WC predicts that a neutral Sr vacancy in a sheet of SrO4Cl2 (28-atom cell) has a workfunction of 4.5 eV. HISS predicts that the (110) surface plane of InAu2Sb (P4/mmm) (8.4 Å thin film) (remark: doubtful) has a workfunction of 4.3 eV. rev-vdW-DF2 predicts that the (11-20) surface of Hf4C2AsSe (P-6m2) (8.5 Å film) has a workfunction of 4.0 eV. HSE06 gives the (110) surface of NbMo3 (Fm-3m) (6.7 Å film) a workfunction of 4.7 eV. PBEsol predicts that the (101) surface of NiAlNO (P4/nmm) (15.6 Å film) has a workfunction of 4.2 eV. PBEsol predicts that the (100) surface plane of BaPtGa (P4/nmm) (6.9 Å thin film) has a workfunction of 2.9 eV. HSEsol gives the (001) surface plane of Mn4CuS8 (F-43m) (9.2 Å thin film) (remark: not the ground state; doubtful: this k-mesh is coarse for a metal) a workfunction of 5.8 eV. r²SCAN gives the (110) surface of TiTa2Ru4Al (P4/mmm) (4.4 Å film) a workfunction of 4.6 eV. PBEsol predicts that the (110) surface plane of BaY4In5 (P4/mmm) (8.0 Å thin film) has a workfunction of 3.6 eV. PBEsol predicts that the (110) surface of Sc4FeZn3 (P4/mmm) (6.8 Å film) has a workfunction of 3.8 eV. HSE06 gives the (11-20) surface plane of Ir7Rh2 (P-31m) (7.0 Å thin film) a workfunction of 5.2 eV. r²SCAN predicts that the (111) surface plane of Hf6Al2N (Fm-3m) (15.0 Å thin film) has a workfunction of 4.3 eV. PBEsol predicts that a (100) slab of CeCu2Si2 (ca. 8 Å thick) has a workfunction of 4.0 eV. r²SCAN predicts that the (0001) surface plane of MgIn2As2 (P6_3/mmc) (8.6 Å thin film) has a workfunction of 4.1 eV. rMS-RPBEl predicts that the (110) surface plane of TiIrCuAl (F-43m) (10.7 Å thin film) has a workfunction of 4.2 eV. r2SCAN+SOC gives the (11-20) surface plane of Sc4Ag2ZnGa (R-3m) (4.7 Å thin film) a workfunction of 3.8 eV.